Computed values

We ran ωB97M-V//ωB97X-D3(BJ) on the gas-phase ligand exchange MoOCl4 + AlH3 → MoH(O)Cl3 + AlH2Cl (remark: not checked against measurements) and found that its reaction enthalpy at 298 K is -123.0 kJ/mol, its Gibbs energy of reaction at 100 °C and 1 bar is -134.8 kJ/mol, its Gibbs energy of reaction at 200 °C and 1 bar is -138.1 kJ/mol, its Gibbs energy of reaction at 300 °C and 1 bar is -141.2 kJ/mol and its Gibbs energy of reaction at 400 °C and 1 bar is -144.4 kJ/mol.

We ran DFT-PBEsol on the polar Pca2₁ phase of ZrO2 with 12.5 cat.% Sn (stress-free, one quasi-random Zr28Sn4O64 cell, uniform polarization reversal with oxygen crossing the cation planes, through Pbcm) (remark: the same calculation in r2SCAN+rVV10 missed its lab check; real films switch at far lower fields) and found that its intrinsic coercive field from the path's steepest slope (forward) is 13.5 MV/cm and its intrinsic coercive field from the path's steepest slope (backward) is 13.6 MV/cm.

We ran LAK on r²SCAN geometries on a Zn atom (bonded to 3 O at 1.87 to 1.93 Å) in amorphous indium gallium zinc oxide with an atomic ratio of In:Ga:Zn = 2:1:3 (defect-free, quenched sample 1) (remark: such values missed their lab check; a learned potential made the glass) and found that its quadrupole coupling C_Q of ⁶⁷Zn is 54.7 MHz.

We ran DFT (r2SCAN) on the Au_{Zn} defect in wurtzite ZnO in #186 (charge +1) (remark: such values missed their lab check, which had only other elements) and found that its initial-state Zn 2p binding-energy shift from the perfect crystal (mean over 2 atoms 3.0 Å from the defect's centre, the lower in value of 2 sorts there) is 0.47 eV, its initial-state Zn 2p binding-energy shift from the perfect crystal (mean over 2 atoms 3.0 Å from the defect's centre, the higher in value of 2 sorts there) is 0.65 eV, its initial-state Zn 2p binding-energy shift from the perfect crystal (one atom 3.1 Å from the defect's centre) is 0.38 eV, its initial-state Zn 2p binding-energy shift from the perfect crystal (mean over 2 atoms 3.4 Å from the defect's centre) is 0.43 eV, its initial-state Zn 2p binding-energy shift from the perfect crystal (mean over 2 atoms 3.5 Å from the defect's centre) is 0.30 eV and its initial-state Zn 2p binding-energy shift from the perfect crystal (one atom 5.4 Å from the defect's centre) is 1.34 eV.

When Hf2Ni3Si4 in #64 (r2SCAN structure, axes a < c < b) is calculated with DFT-PBEsol, the ballistic conductance per area (across the (111) plane) is 0.417 ×10¹⁵ S/m².

When the Σ51 (117)[1-10] symmetric tilt grain boundary in diamond-cubic Ge is calculated with DFT (r2SCAN) (remark: may depend on the cell's size), the radius of the largest interstitial hole, to the nearest nucleus is 3.12 Å.

We ran ωB97M-V//ωB97X-D3(BJ) on the gas-phase dissociation SnH(NH2)3⁺ → SnH(NH2)2⁺ + NH2 (remark: not checked against measurements) and found that its dissociation energy at 0 K is 1.32 eV.

When the gas-phase abstraction Co(tmeda)Cl2 + H → Co(tmeda)Cl + HCl (tmeda: tetramethylethylenediamine) is calculated with ωB97X-D3(BJ), the activation entropy at 298 K and 1 bar (from separated reactants, triplet path) is -100.9 J/(mol K) and the zero-point contribution to the activation enthalpy (from separated reactants, triplet path) is 13.4 kJ/mol.

When the Ta_{i} defect in ζ-Nb2O5 (in the growth that favours it most, with chemical potentials relative to the elements of -2.84 eV for Ta) is calculated with r²SCAN with HSE06 band edges (remark: not converged with the cell's size; a lower state may be missing; the guest may have taken a host atom's site; not checked against measurements), the formation energy with Fermi level at valence band top (charge +1) is -2.11 eV.

When borosilicate glass with four B for every 15 Si, containing one interstitial Cu atom (charge +2, mean over cells' lowest sites) is calculated with DFT (r2SCAN) (remark: the glass is a bond-switching model), the Bader charge of Cu is 1.27 e and the net spin moment is 1 μB.

We ran HISS + transition-state theory with r²SCAN prefactors on an interstitial H2 in amorphous InGaZnO_x (In:Ga:Zn = 1:1:2) (mean over sites beside voids) (remark: a learned potential made the glass; not checked against measurements) and found that its log10 of the lowest-barrier hop's rate per second (charge 0, from H2 to one H on metal and a hydroxyl, at 100 °C) is 4.7, its log10 of the lowest-barrier hop's rate per second (charge 0, from H2 to one H on metal and a hydroxyl, at 250 °C) is 6.7 and its log10 of the lowest-barrier hop's rate per second (charge 0, from H2 to one H on metal and a hydroxyl, at 400 °C) is 7.8.

When an inhibitor layer of phenylphosphonic acid (bound by PhPO3H2 → PC6H6O3* + ½ H2) on Mo (110), bare (1.54 nm² cell) is calculated with rev-vdW-DF2//r²SCAN+rVV10 (remark: r2SCAN+rVV10 missed its lab check on layers' densities and losses), the reaction energy per added molecule (from 0 to 0.7 per nm²) is -4.83 eV, the reaction energy per added molecule (from 0.7 to 1.3 per nm²) is -4.88 eV, the reaction energy per added molecule (from 1.3 to 2 per nm²) is -5.11 eV and the reaction energy per added molecule (from 2 to 2.6 per nm²) is -1.32 eV.

We ran hybrid DFT (HSE06) on F on C's site next to a vacancy of Si in 4H-SiC in P63mc (on the hexagonal site of C and the quasi-cubic site of Si, net spin 1 μB at charge 0 and 0 μB at charge -1) (remark: such values missed their lab check) and found that its emission width at 0 K (electron capture at charge 0) is 0.42 eV.

When Si (Fd-3m) with Pb on 1.56% of the Si sites (7.7×10²⁰ cm⁻³) (periodic array of neutral dopants, at the undoped r2SCAN lattice, no spin-orbit coupling) is calculated with DFT (r2SCAN) (remark: not checked against measurements), the number of free carriers per dopant in the host's bands is 0.00.

When an unsupported 6-cation-layer Hf0.5Zr0.5O2 (001) slab cleaved from the monoclinic P21/c phase (Hf and Zr in alternate planes, with 3 H2O taken up on each face per 27 Å² cell) is calculated with LDA on r²SCAN+rVV10 geometries (remark: the same calculation in r2SCAN+rVV10 missed its lab check), the surface energy (mean of both faces, relative to the crystal and free H2O at 0 K) is -1.03 J/m2 and the energy change from the bare film (per H2O taken up, negative if favorable) is -1.623 eV.

We ran ωB97M-V//ωB97X-D3(BJ) on the polar dissociation of an isolated Ta(CF3)Cl4 molecule to TaCl4⁺ and CF3⁻ by electron impact (remark: not checked against measurements) and found that its thermochemical threshold energy at 0 K is 7.53 eV.